Computed values

When an O atom (neighbours Ga at 1.95 Å (which has 4 O), Ga at 2.00 Å (4 O), In at 2.07 Å (4 O), Zn at 2.11 Å (5 O); 2.44 Å from the defect) at an O vacancy (charge +2; the missing O was bonded to 2 In, 1 Ga and 1 Zn; nearest metals Zn at 2.0 Å, In at 2.4 Å, Ga at 2.6 Å, In at 2.8 Å and Zn at 3.2 Å) in a-InGaZnO4 model prepared by cooling at 3 K/ps is calculated with DFT-r2SCAN (remark: such values missed their lab check; a learned potential made the glass), the ¹⁷O quadrupole coupling constant (C_Q) is -3.05 MHz and the quadrupole asymmetry parameter η is 0.65.
We ran transition-state theory on optB88-vdW//r²SCAN+rVV10 on the reaction F* + aniline → NHPh* + HF on amorphous SiO2 with 4.1 F per nm² (1.45 nm² cell, gas at 10 Pa) (remark: r2SCAN+rVV10 missed its lab check on sticking probabilities; one patch of a glass that a learned potential made; the slab has a lower form) and found that its log10 of the net rate per site in s⁻¹ at 150 °C, ignoring competing reactions is -8.7, its log10 of the net rate per site in s⁻¹ at 250 °C, ignoring competing reactions is -7.3, its log10 of the net rate per site in s⁻¹ at 350 °C, ignoring competing reactions is -6.3 and its log10 of the net rate per site in s⁻¹ at 450 °C, ignoring competing reactions is -5.5.